Simulation summary

Q: What does r2SCAN give for La2FeN2 (I4/mmm, tetragonal)?
A: The interband imaginary permittivity ε″ at 0.5 eV is 21, the interband imaginary permittivity ε″ at 0.75 eV is 9.8, the interband imaginary permittivity ε″ at 1 eV is 8.0, the interband imaginary permittivity ε″ at 1.25 eV is 7.2, the interband imaginary permittivity ε″ at 1.5 eV is 11 and the interband imaginary permittivity ε″ at 2 eV is 5.6.

Q: What does r2SCAN give for ScPdGa5 (P4/mmm, tetragonal)?
A: The interband imaginary permittivity ε″ at 3 eV is 14 and the interband imaginary permittivity ε″ at 5 eV is 8.6.

Task: estimate the r2SCAN result for Ca2Au3Sb (Pmm2, orthorhombic).
Answer: interband imaginary permittivity ε″ at 0.5 eV 18, interband imaginary permittivity ε″ at 0.75 eV 9.3, interband imaginary permittivity ε″ at 1 eV 8.8, interband imaginary permittivity ε″ at 1.25 eV 11, interband imaginary permittivity ε″ at 1.5 eV 12 and interband imaginary permittivity ε″ at 2 eV 12

Task: estimate the r2SCAN result for V3W4Mo4 (C2/m).
Answer: interband imaginary permittivity ε″ at 0.5 eV 85, interband imaginary permittivity ε″ at 0.75 eV 47, interband imaginary permittivity ε″ at 1 eV 44, interband imaginary permittivity ε″ at 1.25 eV 39, interband imaginary permittivity ε″ at 1.5 eV 33 and interband imaginary permittivity ε″ at 2 eV 25

Task: estimate the r2SCAN result for Y2HfIr4Ga3 (P-4m2, tetragonal).
Answer: interband imaginary permittivity ε″ at 3 eV 14 and interband imaginary permittivity ε″ at 5 eV 8.7

Task: estimate the r2SCAN result for Pd3Au4Zn2 (C2/m).
Answer: interband imaginary permittivity ε″ at 3 eV 11 and interband imaginary permittivity ε″ at 5 eV 5.3

Q: What does r2SCAN give for AuGe (P63/mmc, hexagonal)?
A: The interband imaginary permittivity ε″ at 3 eV is 9.6 and the interband imaginary permittivity ε″ at 5 eV is 4.5.

Q: What does r2SCAN give for LaYAl4 (F-43m, cubic)?
A: The interband imaginary permittivity ε″ at 0.5 eV is 48, the interband imaginary permittivity ε″ at 0.75 eV is 53, the interband imaginary permittivity ε″ at 1 eV is 47, the interband imaginary permittivity ε″ at 1.25 eV is 33, the interband imaginary permittivity ε″ at 1.5 eV is 35 and the interband imaginary permittivity ε″ at 2 eV is 28.

Task: estimate the r2SCAN result for Ag2Ga3Sn (Cmcm).
Answer: interband imaginary permittivity ε″ at 3 eV 9.5 and interband imaginary permittivity ε″ at 5 eV 3.3

Q: What does r2SCAN give for NbZn7 (Fm-3m, cubic)?
A: The interband imaginary permittivity ε″ at 0.5 eV is 49, the interband imaginary permittivity ε″ at 0.75 eV is 35, the interband imaginary permittivity ε″ at 1 eV is 28, the interband imaginary permittivity ε″ at 1.25 eV is 23, the interband imaginary permittivity ε″ at 1.5 eV is 19 and the interband imaginary permittivity ε″ at 2 eV is 15.

Q: What does r2SCAN give for SrGa (Pnma, orthorhombic)?
A: The interband imaginary permittivity ε″ at 3 eV is 6.1 and the interband imaginary permittivity ε″ at 5 eV is 4.8.

Task: estimate the r2SCAN result for Nb3Ir4Zn (P4/mmm).
Answer: interband imaginary permittivity ε″ at 3 eV 22 and interband imaginary permittivity ε″ at 5 eV 13

Q: What does r2SCAN give for C14 CaAl2 (P63/mmc, hexagonal)?
A: The interband imaginary permittivity ε″ at 3 eV is 14 and the interband imaginary permittivity ε″ at 5 eV is 5.1.

Q: What does r2SCAN+rVV10 give for La2CoGaBi (P4/mmm, tetragonal)?
A: The interband imaginary permittivity ε″ at 3 eV is 18 and the interband imaginary permittivity ε″ at 5 eV is 8.0.

Task: estimate the r2SCAN result for Y3Ni2Sn4 (C2/m, monoclinic).
Answer: interband imaginary permittivity ε″ at 3 eV 13 and interband imaginary permittivity ε″ at 5 eV 10

Task: estimate the r2SCAN result for BaMg7Al5 (Imm2, orthorhombic).
Answer: interband imaginary permittivity ε″ at 3 eV 8.5 and interband imaginary permittivity ε″ at 5 eV 2.1

Q: What does r2SCAN give for Sr2Rh5B4 (Fmmm, orthorhombic)?
A: The interband imaginary permittivity ε″ at 0.5 eV is 35, the interband imaginary permittivity ε″ at 0.75 eV is 23, the interband imaginary permittivity ε″ at 1 eV is 20, the interband imaginary permittivity ε″ at 1.25 eV is 18, the interband imaginary permittivity ε″ at 1.5 eV is 24 and the interband imaginary permittivity ε″ at 2 eV is 17.

Q: What does r2SCAN give for AgCuS2 (Pmmm, orthorhombic)?
A: The interband imaginary permittivity ε″ at 3 eV is 2.8 and the interband imaginary permittivity ε″ at 5 eV is 6.0.

Task: estimate the r2SCAN result for Cr2Ni9Zn (P4/mmm, tetragonal).
Answer: interband imaginary permittivity ε″ at 0.5 eV 86, interband imaginary permittivity ε″ at 0.75 eV 63, interband imaginary permittivity ε″ at 1 eV 55, interband imaginary permittivity ε″ at 1.25 eV 49, interband imaginary permittivity ε″ at 1.5 eV 49 and interband imaginary permittivity ε″ at 2 eV 33

Q: What does r2SCAN give for Rh2AuGe4 (R-3m)?
A: The interband imaginary permittivity ε″ at 0.5 eV is 66, the interband imaginary permittivity ε″ at 0.75 eV is 43, the interband imaginary permittivity ε″ at 1 eV is 29, the interband imaginary permittivity ε″ at 1.25 eV is 28, the interband imaginary permittivity ε″ at 1.5 eV is 21 and the interband imaginary permittivity ε″ at 2 eV is 15.

Q: What does r2SCAN give for Y3AuIn3Ge2 (P-62m, hexagonal)?
A: The interband imaginary permittivity ε″ at 0.5 eV is 58, the interband imaginary permittivity ε″ at 0.75 eV is 40, the interband imaginary permittivity ε″ at 1 eV is 30, the interband imaginary permittivity ε″ at 1.25 eV is 31, the interband imaginary permittivity ε″ at 1.5 eV is 27 and the interband imaginary permittivity ε″ at 2 eV is 22.

Task: estimate the r2SCAN result for Ni2MnAl (I4/mmm, tetragonal).
Answer: interband imaginary permittivity ε″ at 0.5 eV 8.1, interband imaginary permittivity ε″ at 0.75 eV 8.6, interband imaginary permittivity ε″ at 1 eV 7.2, interband imaginary permittivity ε″ at 1.25 eV 6.0, interband imaginary permittivity ε″ at 1.5 eV 8.1 and interband imaginary permittivity ε″ at 2 eV 12

Q: What does r2SCAN give for Ca6ZnIn5 (Cmmm, orthorhombic)?
A: The interband imaginary permittivity ε″ at 3 eV is 8.0 and the interband imaginary permittivity ε″ at 5 eV is 5.0.

Q: What does r2SCAN give for Sr2Cu3Zn2 (C2/m, monoclinic)?
A: The interband imaginary permittivity ε″ at 3 eV is 8.0 and the interband imaginary permittivity ε″ at 5 eV is 3.4.

Task: estimate the r2SCAN result for LiCa2Pd3 (R-3m).
Answer: interband imaginary permittivity ε″ at 3 eV 8.7 and interband imaginary permittivity ε″ at 5 eV 6.2

Task: estimate the r2SCAN result for LaNiIrSnP (P4/nmm, tetragonal).
Answer: interband imaginary permittivity ε″ at 0.5 eV 23, interband imaginary permittivity ε″ at 0.75 eV 35, interband imaginary permittivity ε″ at 1 eV 35, interband imaginary permittivity ε″ at 1.25 eV 22, interband imaginary permittivity ε″ at 1.5 eV 23 and interband imaginary permittivity ε″ at 2 eV 15

Q: What does r2SCAN give for Ba2Cu3As4 (Ibam, orthorhombic)?
A: The interband imaginary permittivity ε″ at 0.5 eV is 11, the interband imaginary permittivity ε″ at 0.75 eV is 8.7, the interband imaginary permittivity ε″ at 1 eV is 9.5, the interband imaginary permittivity ε″ at 1.25 eV is 8.5, the interband imaginary permittivity ε″ at 1.5 eV is 9.6 and the interband imaginary permittivity ε″ at 2 eV is 15.

Task: estimate the r2SCAN result for MgRu2Ge2 (P4/mbm, tetragonal).
Answer: interband imaginary permittivity ε″ at 3 eV 10 and interband imaginary permittivity ε″ at 5 eV 12

Q: What does r2SCAN+rVV10 give for SnBiSb2 (R-3m)?
A: The interband imaginary permittivity ε″ at 3 eV is 2.4 and the interband imaginary permittivity ε″ at 5 eV is 0.81.

Q: What does r2SCAN give for BaMgAg3 (P63/mmc, hexagonal)?
A: The interband imaginary permittivity ε″ at 3 eV is 3.5 and the interband imaginary permittivity ε″ at 5 eV is 3.8.

Q: What does r2SCAN give for AgGa7 (Fm-3m, cubic)?
A: The interband imaginary permittivity ε″ at 3 eV is 5.6 and the interband imaginary permittivity ε″ at 5 eV is 1.6.

Task: estimate the r2SCAN result for La2PtAgGe4 (Amm2, orthorhombic).
Answer: interband imaginary permittivity ε″ at 0.5 eV 61, interband imaginary permittivity ε″ at 0.75 eV 52, interband imaginary permittivity ε″ at 1 eV 41, interband imaginary permittivity ε″ at 1.25 eV 31, interband imaginary permittivity ε″ at 1.5 eV 22 and interband imaginary permittivity ε″ at 2 eV 17